Compound, Space group, Functional, Remark, Magnetic moment [μ_B/atom]
GdCr2GeAs, I4mm, r2SCAN meta-GGA, -, 1.39
ThCo₂Ge₂ (thorium cobalt germanide), I4/mmm, DFT (PBE), -, 0.26
TlVI₄ (thallium vanadium iodide), P-1, r²SCAN+U+rVV10, the magnetic order is undecided, 0.33
ZrSiAs, P4/nmm, DFT (PBE), -, 0.00
LaNi₄Al intermetallic, Cmmm, r2SCAN meta-GGA, -, 0.00
SrBiVO₅ (strontium bismuth vanadium oxide), P-1, r2SCAN meta-GGA, -, 0.00
Li3Nb4S8, P-3m1, r2SCAN meta-GGA, -, 0.00
As2O3, Fdd2, r²SCAN+rVV10, -, 0.00